First-principles data

[HISS] Si dangling bond (backed by three O) with P in place of the Si near the interface of SiO2 on Si0.75Ge0.25(001) strained to Si, within non-crystalline SiO2, 3.6 Å from interface no. 2 (remark: one site in one model; not checked against measurements): passivation reaction energy (negative if exothermic) exchanging atoms with black P and Si (Fermi level at mid-gap of Si0.75Ge0.25) = 1.01 eV
[r2SCAN] a Si dangling bond (backed by two C and one N) with P in place of the Si near the interface of nitrided SiO2 on 4H-SiC(11-20), 0.7 Å into the 4H-SiC from interface 2 (remark: one site in one model; not checked against measurements): passivation reaction energy (negative if exothermic) exchanging atoms with black P and Si (Fermi level at mid-gap of 4H-SiC) = 0.16 eV